| Formula | Symmetry | Theory | Result |
|---|---|---|---|
| C10H12N8S2Zn | C2/c | r2SCAN+rVV10 | ratio of bulk to shear moduli (K/G) 3.30; longitudinal sound velocity 3.32 km s⁻¹; speed of sound (transverse waves) 1.54 km s⁻¹; mean acoustic wave velocity 1.73 km s⁻¹; Debye temperature (ΘD) 228 K; minimum phonon thermal conductivity 0.69 W/mK |
| YNiF5 | C2/c | r2SCAN+U | largest sphere-integrated spin magnetic moment 1.75 Bohr magnetons; mean spin-splitting energy over the uppermost 1 eV of the occupied bands 0.013 eV; avg. spin splitting (CBM to CBM + 1 eV) 0.003 eV; energy of the lowest competing magnetic order relative to the lowest altermagnetic order 0.0 meV per magnetic atom |
| zirconium mononitride | P63/mmc | r2SCAN | EFG tensor eigenvalue Vzz for Zr -0.40 ×10²¹ V/m²; electric field gradient asymmetry η at the zirconium nucleus 0.00; magnitude of e²qQ/h at the Zr site 1.72 MHz; highest ν_NQR(Zr) 0.515 MHz; EFG tensor eigenvalue Vzz for N -1.42 ×10²¹ V/m²; electric field gradient asymmetry η at the nitrogen nucleus 0.00 |
| Fe5Cr(PO4)6 | R3 | r2SCAN+U | V/N 11.8 Å³ per atom |
| Bi3CrSe6 | P21/m | HSE06 | calculated band gap 0.78 eV |
| Bi3O3(AsO4) | R3m | r2SCAN | minimum As–O interatomic distance 1.71 angstrom; minimum Bi–O interatomic distance 2.11 angstrom |
| Ba2AlOsO6 | Fm-3m | r2SCAN | energy above the ground-state hull 21 meV atom⁻¹; atomization energy per atom 5.83 eV atom⁻¹; density 7.89 g/cm^3; SOC-corrected formation energy -2.547 eV atom⁻¹ |
| vacancy-ordered double perovskite cesium titanium(IV) iodide | - | r2SCAN+SOC | spin splitting of the valence band 0.00 meV; coefficient α of the SOC-induced valence-band spin splitting 0.00 eV Å; conduction-band spin splitting 0.00 meV; coefficient α of the linear-in-k spin splitting in the conduction band 0.00 eV Å |